Calculations on BiBaBS4 (No. 11) with r2SCAN yield a 3p orbital population per S atom (occupied states) of 4.7 and a centroid of the occupied S 3p PDOS (E_VBM = 0) of -2.17 eV.

With r2SCAN, we obtain for Fe2CoSnC (Cmmm) a logarithmic derivative of the magnetic moment with respect to volume of 1.29 and a bulk modulus B of 170 GPa.

Calculations on K2TeO2F4 (No. 87) with r2SCAN yield a bulk modulus of 18 GPa.

Calculations on TbAgSn (P63mc) with r2SCAN yield a C11 of 148 GPa, a C12 of 70.2 GPa, a C13 of 41.1 GPa, a C33 of 120 GPa and a C44 of 53.7 GPa.

With r2SCAN, we obtain for Pd6Ba2As3 (No. 189) an unscreened free-carrier plasma energy ħω_p of 2.44 eV, a minimum unscreened ħω_p over polarizations of 2.30 eV, an energy of the lowest-lying plasmon of 11.07 eV, a solar absorptivity of the opaque material of 48 %, a T_vis of a 10 nm film of 30 % and a width of the photon-energy range with hyperbolic dispersion of 0.00 eV.

With r2SCAN, we obtain for Sn2Al3CoLa3 (No. 189) a DOS at the Fermi level of 0.41 per eV per atom.

Calculations on PtPd6Ba2Ge (No. 12) with r2SCAN yield an interband contribution to ε2 at 0.5 eV of 41, an interband contribution to ε2 at 0.75 eV of 30, an interband contribution to ε2 at 1 eV of 22, an interband contribution to ε2 at 1.25 eV of 21, an interband contribution to ε2 at 1.5 eV of 23 and an interband contribution to ε2 at 2 eV of 21.

Calculations on Ni5Sr2B4 (No. 12) with r2SCAN yield an EFG Vzz (Sr) of -3.57 ×10²¹ V/m², a strontium electric field gradient (EFG) asymmetry parameter of 0.36, an abs(CQ) for Sr of 26.3 MHz and a highest pure quadrupole resonance frequency of strontium of 4.34 MHz.

Calculations on Mn2MgCs3Cl9 (No. 160) with r2SCAN+U+rVV10 yield a formation energy of -2.08 eV atom⁻¹.

Calculations on LaSrSe2F (No. 129) with r2SCAN+rVV10 yield an EFG Vzz (Sr) of 4.31 ×10²¹ V/m², a strontium electric field gradient (EFG) asymmetry parameter of 0.00, an abs(CQ) for Sr of 31.8 MHz, a highest pure quadrupole resonance frequency of strontium of 5.30 MHz, an EFG Vzz (La) of -8.09 ×10²¹ V/m² and a lanthanum electric field gradient (EFG) asymmetry parameter of 0.00.

Calculations on ScRh5Al4 (P4/mmm) with r2SCAN yield a reflectivity at 450 nm of 46 %, a reflectivity at 550 nm of 46 %, a reflectivity at 633 nm of 49 % and a reflectivity at 650 nm of 49 %.

With r2SCAN+rVV10, we obtain for RbAu2SbSe4 (I222) a 4p orbital population per Rb atom (occupied states) of 6.0, a centroid of the occupied Rb 4p PDOS (E_VBM = 0) of -10.70 eV, a 5d orbital population per Au atom (occupied states) of 9.6, a centroid of the occupied Au 5d PDOS (E_VBM = 0) of -3.16 eV, a 5s orbital population per Sb atom (occupied states) of 1.5 and a centroid of the occupied Sb 5s PDOS (E_VBM = 0) of -10.66 eV.